Computed values

| Formula | Space group | System | Theory | Remark | Equilibrium Ea for Mo-vacancy-assisted diffusion from the ground-state site, Mo-rich [eV] | Equilibrium activation energy for diffusion by the Mo vacancy mechanism, relative to its most stable site (C-rich limit) [eV] |
|---|---|---|---|---|---|---|
| Mo2C | Pbcn | dissolved Al, rich limits set by the pure elements or spontaneous vacancies, ignoring other compounds | RPBE on r²SCAN geometries | the same calculation in r2SCAN missed its lab check | 4.94 | 4.67 |